First-principles data

r²SCAN+rVV10//rev-vdW-DF2 gives the loss of one H atom from adsorbed CCHCH$_2$CH(O)CHC to the W(110) surface, leaving CCHCH(O)CH$_2$CC* and H* (remark: the same calculation in rev-vdW-DF2 missed its lab check) an activation barrier relative to the adsorbed reactant of 0.48 eV.
B2GP-PLYP-D3(BJ)//ωB97X-D3(BJ) predicts that the gas-phase dissociative electron attachment e⁻ + WOCl4(SMe2) → WOCl3(SMe2)⁻ + Cl (remark: not checked against measurements) has a 0 K thermochemical threshold energy of 0.72 eV.
r²SCAN+rVV10 predicts that a free-standing (110) slab of polar orthorhombic (Pca21) HfO$_2$ with 8 cation layers (polarization along c, chlorine substituted for oxygen 2:1 on both surfaces, 1 O replaced per surface per 36 Å² cell) (remark: not checked against measurements) has a cation layer 1 effective coordination number (layers numbered from the surface, mean of top and bottom) of 5.8, a cation layer 2 effective coordination number (layers numbered from the surface, mean of top and bottom) of 6.3, a cation layer 3 effective coordination number (layers numbered from the surface, mean of top and bottom) of 6.8 and a cation layer 4 effective coordination number (layers numbered from the surface, mean of top and bottom) of 6.8.
transition-state theory on optB88-vdW//r²SCAN+rVV10 gives the reaction O-H* + MoOCl4 → O-MoOCl3* + HCl at a full inhibitor layer of (dimethylamino)trimethylsilane (bound by SiMe3(NMe2) + H* → SiC3H9* + C2H7N; 2.8 per nm²), less one molecule per cell, on amorphous SiO2 with 4.1 OH per nm² (1.45 nm² cell, gas at 10 Pa) (remark: not checked against measurements; one patch of a glass that a learned potential made; the slab has a lower form; with estimated vibrations) a base-10 logarithm of the per-site net rate in s⁻¹ at 250 °C, assuming no competing reactions of -2.0, a base-10 logarithm of the per-site net rate in s⁻¹ at 400 °C, assuming no competing reactions of -1.7 and a base-10 logarithm of the per-site net rate in s⁻¹ at 550 °C, assuming no competing reactions of -1.4.